DFT results

Q: What does RPBE//rev-vdW-DF2 give for the surface reaction HCOO_ads → CO2_ads + H_ads on Ir(111) with 13.6 × 10¹⁴ cm⁻² of preadsorbed F (A = 1.03 nm²) (remark: the barrier may be too high, as the path starts above the reactants' lowest state; the saddle is mainly another motion than the bond's breaking; it binds differently on the clean surface)?
A: The ΔETS relative to the clean surface (gas-phase reference for both) is 0.20 eV.